Computed values

Sc2N (R-3m), (11-20) surface, 6.4 Å film; PBEsol; surface energy σ 1.79 J/m²
CaZr5N6(010) (C2/m), 9.7 Å slab; r²SCAN; surface energy σ 3.21 J/m²
Pd2Au (C2/c), (001) surface, 11.6 Å film; EAM (force field); surface energy σ 1.30 J/m²
ScOsGe(10-10) (P-62m), 18.0 Å slab; PBEsol; surface energy σ 2.32 J/m²